r²SCAN+rVV10 run on HgO (P3221) finished: electron mass (in the ab plane) = 2.6 m_e, electron mass (along c) = 0.61 m_e